DFT results

GeSb₂Se₄, freestanding sheet, +2% uniaxial strain in its plane, at right angles to a shortest lattice vector, other dimensions held by r2SCAN (remark: doubtful) => ionization energy 5.00 eV